Computed values

formula & space group & system & method & remark & result \\
\hline
wurtzite AlN & P63mc & Sc on Al's site next to Ti on Al's site, charge 0, spin 1/2, about Cs symmetry, nucleus: N with 2 Al at 1.85 Å, 1 Sc at 2.03 Å and 1 Ti at 2.03 Å, 2.03 Å from the atom with the most spin & r2SCAN on HSE06 geometries & in a test radical the isotropic part was over 25% off the all-electron value & ¹⁴N isotropic hyperfine coupling constant -1.96 MHz; ¹⁴N anisotropic hyperfine constant b (A∥ = a + 2b) 1.56 MHz \\
cubic BN (boron nitride) & F$\bar{4}$3m, No. 216 & $\mathrm{C_{B}}$-$\mathrm{C_{N}}$ associate, charge +1, spin 1/2, about Cs symmetry, nucleus: N with 4 B at 1.54 to 1.59 Å, 2.59 Å from the atom with the most spin, mean of 2 alike & r2SCAN on HSE06 geometries & in a test radical the isotropic part was over 25% off the all-electron value & ¹⁴N isotropic hyperfine coupling constant 4.70 MHz; ¹⁴N anisotropic hyperfine constant b (A∥ = a + 2b) 2.98 MHz \\
wurtzite gallium(III) nitride & - & point defect $\mathrm{Ir_{Ga}}$, charge -1, spin 3/2, about C3v symmetry, nucleus: N with 3 Ga at 1.90 Å and 1 Ir at 2.11 Å, 2.11 Å from the atom with the most spin & DD-PBE0 on HSE06 geometries & - & ¹⁴N isotropic hyperfine coupling constant 4.58 MHz; ¹⁴N anisotropic hyperfine constant b (A∥ = a + 2b) 1.09 MHz; ¹⁴N NQCC 0.03 MHz; Voronoi spin population of the atom 0.155 electrons \\
β-silicon nitride & - & $\mathrm{C_{Si}}$-$\mathrm{Ti_{Si}}$ associate, charge -1, spin 1/2, about Cs symmetry, nucleus: N with 1 C at 1.34 Å, 1 Si at 1.71 Å and 1 Ti at 1.99 Å, 1.99 Å from the atom with the most spin & r2SCAN on HSE06 geometries & in a test radical the isotropic part was over 25% off the all-electron value & ¹⁴N isotropic hyperfine coupling constant -0.97 MHz; ¹⁴N anisotropic hyperfine constant b (A∥ = a + 2b) -0.55 MHz \\